| crystal | space group | theory | volume per atom [Å^3/atom] |
|---|---|---|---|
| Y$_2$Zn$_2$Se$_5$ | No. 20 | r2SCAN+rVV10 | 26.0 |
| SrZnTe2 | P21/m | r²SCAN | 33.5 |
| MoSbO$_4$ | No. 113 | HSE06 | 13.3 |
| Hg$_3$Bi$_2$P$_4$ | No. 2 | r2SCAN+rVV10 | 25.3 |
| Mo$_4$Ir$_5$Ge | No. 26 | r²SCAN | 15.0 |
| Sr2GeO3 | P-1 | r²SCAN | 18.2 |
| Cu2MoO6 | Fddd | r²SCAN | 11.5 |
| Ni$_3$NbO$_6$ | No. 2 | r2SCAN+U | 10.3 |